HSE06 at r²SCAN's lattice run on baddeleyite (ZrO₂), nitrogen interstitial, net charge -1, oxygen site of coordination number 3, defect symmetry C1 (remark: the structure may be metastable in r2SCAN) finished: N–O bond length at the defect = 1.463 Å
HSE06 at r²SCAN's lattice run on monoclinic ordered Hf₀.₅Zr₀.₅O₂ (space group Pc), substitutional nitrogen on the oxygen site, polar o-phase, alternating Hf/Zr (001) layers, q = +1, 3-coordinate O site, defect point group C1 finished: N–O bond length at the defect = 1.505 Å
PBEsol at r²SCAN's lattice run on baddeleyite-type HfO₂, nitrogen interstitial, net charge 0, oxygen site of coordination number 3, defect symmetry C1 finished: N–O bond length at the defect = 1.396 Å
RPBE at r²SCAN's lattice run on α-Al₂O₃, nitrogen interstitial, defect charge -1, C1 point symmetry finished: N–O bond length at the defect = 1.506 Å
r2SCAN meta-GGA run on monoclinic InGaZnO₄ (space group P2/m), nitrogen interstitial, Ga/Zn row ordering, q = 0, point group C1, approximately Cs finished: N–O bond length at the defect = 1.349 Å, net μ_spin = 1 Bohr magnetons